r²SCAN gives Al substituting for Si at the Σ5 (310)[001] symmetric tilt grain boundary in fluorite NiSi2 (most stable site, one solute atom per 0.92 nm²) a nearest Ni neighbor distance of the Al solute of 2.45 Å, a nearest Si neighbor distance of the Al solute of 2.64 Å, a Bader charge on the Al solute atom of 2.03 e and an atomic volume of the Al solute (Voronoi) of 16.5 Å3.